DFT results

Q: What does r2SCAN+rVV10 give for calcite-type InBO3?
A: The calculated smallest direct gap is 4.003 eV.

Q: What does PBE0@PBE give for GaAl7N8 [P3m1] (at 1.5 GPa)?
A: The calculated smallest direct gap is 5.418 eV.